Crystal; System; Method; Remark; Result
free-standing (001) slab of polar orthorhombic (Pca21) HfO2 with 6 cation layers; polarization along c, 1×2 surface cell, positive and negative polar surfaces bearing 2 OH⁻ and 2 H⁺ respectively, Sm-doped (2 on Hf sites, with 1 O vacancy, per 52 Å² cell), dopants in the surface cation layer on the positive side; PBEsol on r²SCAN+rVV10 geometries; "not checked against measurements; includes a lasting rearrangement of the host; sensitive to the arrangement of H"; doping-induced change in the vacuum level difference (positive polar surface minus negative polar surface) -0.31 eV
a free-standing (001) film of 6 cation layers cut from polar orthorhombic (Pca21) HfO2; polar axis c, 1×2 cell, with 2 × (OH⁻ added on the positive face and H⁺ added on the negative face), doped with 2 Sc for Hf and 1 O vacancy per 52 Å² cell, dopants in the middle layers; r²SCAN on r²SCAN+rVV10 geometries; "not checked against measurements; sensitive to the arrangement of H; its sign can depend on which middle layer the dopants took"; doping-induced change in the vacuum level difference (positive polar surface minus negative polar surface) -1.46 eV
a free-standing (001) film of 6 cation layers cut from polar orthorhombic (Pca21) HfO2; polar axis c, 1×2 cell, with 2 × (OH⁻ added on the positive face and H⁺ added on the negative face), doped with 1 Nb for Hf and 1 N for O per 52 Å² cell, dopants in the middle layers; PBEsol on r²SCAN+rVV10 geometries; "not checked against measurements; sensitive to the arrangement of H; its sign can depend on which middle layer the dopants took"; doping-induced change in the vacuum level difference (positive polar surface minus negative polar surface) 0.13 eV
free-standing (001) slab of polar orthorhombic (Pca21) HfO2 with 6 cation layers; polar axis c, 1×2 cell, with 2 × (OH⁻ added on the positive face and H⁺ added on the negative face), doped with 1 Si for Hf per 52 Å² cell, dopants in the middle layers; r²SCAN+rVV10; "not checked against measurements; sensitive to the arrangement of H; its sign can depend on which middle layer the dopants took"; doping-induced change in the vacuum level difference (positive polar surface minus negative polar surface) 1.03 eV
free-standing (100) slab of polar orthorhombic (Pca21) Hf0.5Zr0.5O2 with 6 cation layers; polar axis c, Hf and Zr in alternate planes, 1×2 cell, bare, doped with 2 N for O and 1 O vacancy per 51 Å² cell, dopants in the middle layers; r²SCAN on r²SCAN+rVV10 geometries; "not checked against measurements; the doped film is only metastable; its sign can depend on which middle layer the dopants took"; vacuum-level step of the doped film minus that of the undoped film (each as the originally higher-level face minus the other) -0.21 eV
free-standing (001) slab of polar orthorhombic (Pca21) ZrO2 with 6 cation layers; P ∥ c, 1×2 supercell of area 53 Å², 2 OH⁻/H⁺ adsorbate pairs on the +/− polar faces, 2 Al on Zr sites plus 1 V_O, dopants in the first cation layer at the − face; LDA on r²SCAN+rVV10 geometries; "not checked against measurements; includes a lasting rearrangement of the host; sensitive to the arrangement of H"; doping-induced change in the vacuum level difference (positive polar surface minus negative polar surface) -0.99 eV
free-standing (001) slab of polar orthorhombic (Pca21) Hf0.5Zr0.5O2 with 6 cation layers; polar axis c, Hf and Zr in alternate planes, 1×2 cell, with 2 × (OH⁻ added on the positive face and H⁺ added on the negative face), doped with 2 Gd for Hf and 1 O vacancy per 53 Å² cell, dopants in the middle layers; r²SCAN on r²SCAN+rVV10 geometries; "not checked against measurements; the doped film is only metastable; sensitive to the arrangement of H; its sign can depend on which middle layer the dopants took"; doping-induced change in the vacuum level difference (positive polar surface minus negative polar surface) 0.20 eV
free-standing (001) slab of polar orthorhombic (Pca21) HfO2 with 6 cation layers; P ∥ c, 1×2 supercell of area 52 Å², 2 OH⁻/H⁺ adsorbate pairs on the +/− polar faces, 2 Lu on Hf sites plus 1 V_O, dopants in the first cation layer at the − face; LDA on r²SCAN+rVV10 geometries; "not checked against measurements; sensitive to the arrangement of H"; doping-induced change in the vacuum level difference (positive polar surface minus negative polar surface) 0.14 eV
free-standing (001) slab of polar orthorhombic (Pca21) Hf0.5Zr0.5O2 with 6 cation layers; polar axis c, Hf and Zr in alternate planes, 1×2 cell, with 2 × (OH⁻ added on the positive face and H⁺ added on the negative face), doped with 1 La for Hf and 1 interstitial H per 53 Å² cell, dopants in the outermost cation layer at the polarization's positive face; r²SCAN+rVV10; "not checked against measurements; sensitive to the arrangement of H"; doping-induced change in the vacuum level difference (positive polar surface minus negative polar surface) -0.54 eV
free-standing (001) slab of polar orthorhombic (Pca21) HfO2 with 6 cation layers; polar c axis, 1×2 supercell, 2 OH⁻ adsorbed on the positive surface and as many H⁺ on the negative, 2 Dy substituting for Hf and 1 O vacancy, all per 52 Å² cell, dopants in the central layers; r²SCAN on r²SCAN+rVV10 geometries; "not checked against measurements; the doped film is only metastable; sensitive to the arrangement of H; its sign can depend on which middle layer the dopants took"; doping-induced change in the vacuum level difference (positive polar surface minus negative polar surface) -1.47 eV
free-standing (001) slab of polar orthorhombic (Pca21) ZrO2 with 6 cation layers; polar axis c, 1×2 cell, with 2 × (OH⁻ added on the positive face and H⁺ added on the negative face), doped with 1 Ge for Zr per 53 Å² cell, dopants in the middle layers; r²SCAN+rVV10; "not checked against measurements; sensitive to the arrangement of H; its sign can depend on which middle layer the dopants took"; doping-induced change in the vacuum level difference (positive polar surface minus negative polar surface) 0.86 eV
free-standing (001) slab of polar orthorhombic (Pca21) HfO2 with 6 cation layers; polar c axis, 1×2 supercell, 2 OH⁻ adsorbed on the positive surface and as many H⁺ on the negative, 2 La substituting for Hf and 1 O vacancy, all per 52 Å² cell, dopants in the central layers; PBEsol on r²SCAN+rVV10 geometries; "not checked against measurements; the doped film is only metastable; sensitive to the arrangement of H; its sign can depend on which middle layer the dopants took"; doping-induced change in the vacuum level difference (positive polar surface minus negative polar surface) -1.44 eV
free-standing (001) slab of polar orthorhombic (Pca21) HfO2 with 6 cation layers; polar c axis, 1×2 supercell, 2 OH⁻ adsorbed on the positive surface and as many H⁺ on the negative, 2 Nd substituting for Hf and 1 O vacancy, all per 52 Å² cell, dopants in the central layers; r²SCAN+rVV10; "not checked against measurements; the doped film is only metastable; sensitive to the arrangement of H; its sign can depend on which middle layer the dopants took"; doping-induced change in the vacuum level difference (positive polar surface minus negative polar surface) -1.49 eV